The (001) surface plane of B1 HfN (9.1 Å thin film) was studied in PBE (remark: doubtful: it includes the strain energy of another functional's geometry), where its specific surface energy equals 1.48 J m⁻².